Within r2SCAN, hexagonal LaNiIn (space group P6̄2m, #189) is found to have a density of 7.74 g/cm³, an energy above competing phases of 41 meV/atom, a cohesive energy of 4.16 eV/atom and a states at Fermi level of 0.94 per eV per atom.
Within r²SCAN, sodium-doped SnS containing 10 mol% SnSe, with a dopant concentration of 10^18.55 cm⁻³, after growth in 10^−1.5 bar of hydrogen at 400 °C and anion share 1 followed by annealing at 400 °C (remark: hydrogen from H2 or its compound with the anion, whichever gives it the lower chemical potential; an upper limit) is found to have a log10 of the compensating charge per cm³ of 12.
Hᵢ in rhombohedral Ca₂YNi₂ (space group R3̄, #148) was studied in r2SCAN, where its binding energy of one added H atom equals 1.01 eV, its volume that one added H atom takes up equals -7.4 Å³ and its change of the cell's net moment with one H atom added equals 0.69 μB.
tetragonal TlBiO₂ (space group I4̄, #82) was studied in r²SCAN+rVV10, where its volume equals 22.9 Å³ per atom.